{"compound": "amorphous In-Ga oxide (In:Ga = 1:2)", "system": "Ga atom (bonded to 4 O; 3.84 Å from the defect) at an O vacancy with one H 3.4 Å away (charge +1; as H on metal; the missing O was bonded to 1 In and 3 Ga; the metals nearest to the vacant site are Ga at 1.8 Å, Ga at 2.0 Å, Ga at 2.2 Å, In at 2.7 Å and Ga at 3.3 Å)", "method": "r2SCAN", "remark": "not checked against measurements; a learned potential made the glass; without the cell's charged background, about 0.2 eV higher per unit of positive charge; with the core hole its sign may differ", "initial-state Ga 1s binding-energy shift (relative to its element's mean in the defect-free film) [eV]": 0.11, "initial-state Ga 1s binding-energy shift (relative to the same atom without the defect) [eV]": 0.02}
{"compound": "a 3-atom Sn cluster on bare TaC(100)", "system": "lowest flat-lying form", "method": "r2SCAN+rVV10", "shortest Sn-Sn distance within the cluster [Å]": 3.21, "shortest distance to a surface C atom [Å]": 2.23, "net Bader charge on the cluster [e]": 0.39, "net Hirshfeld spin moment on the cluster [μB]": 0.0, "adhesion energy against the free cluster frozen in this shape (positive if bound) [eV]": 7.39}
{"compound": "bare RuO2(110)", "system": "ordered monolayer of the phosphonic acid C8H19O3P (R-PO(OH)2 → RPO3H* + H*, R = octyl, H* on a surface anion)", "method": "rev-vdW-DF2", "remark": "not checked against measurements; r2SCAN+rVV10's magnetism here may be an artefact; a small difference, which magnifies errors; at one density or more, without spin, though the layer may be magnetic", "reaction energy per added molecule (on going from 2.55 to 3.40 per nm², negative if favourable) [eV]": -2.1}
{"compound": "cubic diamond (carbon)", "system": "oxygen-vacancy complex (O_{C}–Va_{C}), lowest-energy configuration for each charge state", "method": "r2SCAN", "transition level above valence band (+1/0) [eV]": 1.28, "pressure coefficient of the transition level's height above the valence band (+1/0) [meV/GPa]": -2, "pressure coefficient of the transition level's depth below the conduction band (+1/0) [meV/GPa]": 7}
{"compound": "α-cristobalite SiO2(101) with 4.9 F per nm²", "system": "ligand transfer F* + B(OCH3)3 → OCH3* + BF(OCH3)2, which hands OCH3 to a top Si atom (originally bonded to 3 O and 1 F), 1.63 nm² cell", "method": "HSE06-D3(BJ)//r2SCAN+rVV10", "remark": "not checked against measurements", "adsorption energy before reaction (negative if bound) [eV]": -0.38, "reaction energy (from the separated reactants to the separated products) [eV]": 0.06, "reaction energy (from the separated reactants to the adsorbed products, before desorption) [eV]": -0.31, "desorption energy of the gaseous product [eV]": 0.38}
{"compound": "subsurface H migration toward the (10-10) surface of Ru", "system": "most weakly bound atom of a 10.1 atoms/nm² H adlayer (7 per cell), the rest remaining adsorbed, from its most stable site at a depth of 2.15–4.3 Å to its most stable subsurface site within 2.15 Å of the surface", "method": "BEEF-vdW on rescaled rev-vdW-DF2 geometries", "remark": "not checked against measurements; the saddle leads to a state with another adatom moved", "overall barrier (without zero-point energy) [eV]": 0.72}
{"compound": "3-layer stack of α-In2Se3 (fourfold side down) in AbBcA CaAbC BcCaB stacking", "system": "stacking written from the bottom layer up, anion sites capitalized", "method": "r2SCAN+rVV10", "remark": "not checked against measurements; rough, as the gap is nearly or fully closed", "interlayer binding energy (per interface) [meV/Å²]": 16.51, "electrostatic potential step (vacuum above minus below) [mV]": -2964.8, "out-of-plane 2D polarization (positive upward) [pC/m]": -26.251}
{"compound": "amorphous In-Ga-Zn oxide (In:Ga:Zn = 5:1:3)", "system": "O atom (bonded to 4 In at 2.15 to 2.26 Å), defect-free, quenched sample 6", "method": "HSE06 on r2SCAN geometries", "remark": "such values missed their lab check; a learned potential made the glass", "quadrupole coupling C_Q of ¹⁷O [MHz]": -1.65}
{"compound": "amorphous Ga-Zn oxide (Ga:Zn = 1:1)", "system": "O atom (bonded to 3 Ga; 3.24 Å from the defect) at an O vacancy with one H 2.8 Å away (charge -1; as H on metal; the missing O was bonded to 2 Ga and 1 Zn; the metals nearest to the vacant site are Ga at 1.5 Å, Zn at 1.9 Å, Ga at 2.1 Å, Zn at 3.3 Å and Ga at 3.4 Å)", "method": "r2SCAN", "remark": "such values missed their lab check; a learned potential made the glass; metals trap two of the electrons", "quadrupole coupling C_Q of ¹⁷O [MHz]": 5.73, "field-gradient asymmetry η": 0.45}
{"compound": "wurtzite AlN", "space_group": "P63mc", "system": "Hf on Al's site next to Hf on Al's site, charge -1, spin 1/2, about Cs symmetry, nucleus: Al with 4 N at 1.86 to 1.90 Å, 3.3 Å from the atom with the most spin, mean of 2 alike", "method": "DD-PBE0 on HSE06 geometries", "remark": "the isotropic part lacks core polarization", "isotropic ²⁷Al hyperfine coupling a [MHz]": 17.3, "axial ²⁷Al hyperfine coupling b (A∥ = a + 2b) [MHz]": 1.31}
{"compound": "alpha-aluminum oxide", "space_group": "R-3c, rhombohedral", "system": "gallium–vacancy complex (Ga_{Al}–Va_{Al}), charge 0, spin 3/2, about C1 symmetry, nucleus: O with 4 Al at 1.86 to 2.07 Å, 5.56 Å from the atom with the most spin", "method": "HSE06", "remark": "a state with opposed spins is lower; the ground state is unsure", "principal ¹⁷O hyperfine value (smallest in size) [MHz]": -3.26, "principal ¹⁷O hyperfine value (middle in size) [MHz]": -3.34, "principal ¹⁷O hyperfine value (largest in size) [MHz]": -29.2, "core-polarization part of the isotropic ¹⁷O hyperfine coupling [MHz]": 7.05}
{"compound": "the aqueous cleavage of the Si-Br bond of Si(SiH3)3-Br (a cluster model of silicon after a halogen's etch) by acid hydrolysis with H3O⁺", "system": "6 further explicit waters, etchant at 1 mol/L, associative path", "method": "ωB97M-V/C-PCM//B3LYP-D4", "remark": "this method missed its lab check; probably too high, as the hydronium must stay beside the bond", "Gibbs energy barrier at 25 °C (largest rise from the reactants or any minimum reached first) [kJ/mol]": 50.7, "log10 of the Eyring rate per bond in s⁻¹ (25 °C, 1 mol/L of etchant)": 3.9}